r²SCAN+rVV10 gives the reaction O-H* + MoF6 → O-MoF5* + HF at a full inhibitor layer of bis(dimethylamino)dimethylsilane (bound by SiMe2(NMe2)2 + H* → SiC4H12N* + C2H7N; 1.8 per nm²), less one molecule per cell, on amorphous Al<sub>2</sub>O<sub>3</sub> with 7.2 OH/nm² (lateral cell area: 1.11 nm²) (remark: not checked against measurements; one patch of a glass that a learned potential made; the slab has a lower form) a ΔE<sub>TS</sub>, inhibited minus uninhibited surface, each at its best site of -0.03 eV.

rev-vdW-DF2//r²SCAN+rVV10 predicts that the reaction Ru(tmm)(CO)3 → Ru(tmm)(CO)2* + CO (Ru(tmm)(CO)3 = tricarbonyl(trimethylenemethane)ruthenium) at a full inhibitor layer of acetic acid (bound by AcOH + OH* → C2H3O2* + H2O; 4.1 per nm²) on amorphous MoO<sub>3</sub> with 4.1 OH/nm² (model of the native oxide on Mo) (lateral cell area: 1.46 nm²) (remark: not checked against measurements; from a constrained structure, not a true saddle; one patch of a glass that a learned potential made; the reference layer relaxed to a lower form) has a ΔE<sub>TS</sub>, inhibited minus uninhibited surface, each at its best site of 0.38 eV.

r²SCAN+rVV10 predicts that the reaction Ru(tmm)(CO)3 → Ru(tmm)(CO)2* + CO* (Ru(tmm)(CO)3 = tricarbonyl(trimethylenemethane)ruthenium) at a full inhibitor layer of iodoethane (bound by EtI → C2H5* + I*; 2.7 per nm²), less one molecule per cell, on clean Cu(111) surface (lateral cell area: 1.48 nm²) (remark: not checked against measurements; the inhibitors move aside, over an unknown barrier) has a ΔE<sub>TS</sub>, inhibited minus uninhibited surface, each at its best site of 0.04 eV.

optB88-vdW//r²SCAN+rVV10 predicts that the reaction Ru(EtCp)2 → C14H17Ru* + H* (by C-H scission; Ru(EtCp)2 = bis(ethylcyclopentadienyl)ruthenium) at a full inhibitor layer of (dimethylamino)trimethylsilane (bound by SiMe3(NMe2) + H* → SiC3H9* + C2H7N; 2.5 per nm²) on disordered RuO<sub>2</sub> on Ru(0001) with an OH density of 3.8 nm⁻² (ruthenium native-oxide model) (lateral cell area: 1.57 nm²) (remark: not checked against measurements; from a constrained structure, not a true saddle; its electronic state is in doubt; one patch of a glass that a learned potential made) has a ΔE<sub>TS</sub>, inhibited minus uninhibited surface, each at its best site of 2.45 eV.

r²SCAN+rVV10 predicts that the reaction MoCl5 → MoCl4* + Cl* at a full inhibitor layer of butylsilane (bound by SiH3(nBu) → SiC4H11* + ½ H2; 4.7 per nm²) on clean W(110) surface (lateral cell area: 1.48 nm²) (remark: not checked against measurements; other bonds change too; the inhibitors move aside, over an unknown barrier; the top is only an upper limit; the top may be a constrained point on the way into the layer) has a ΔE<sub>TS</sub>, inhibited minus uninhibited surface, each at its best site of 6.45 eV.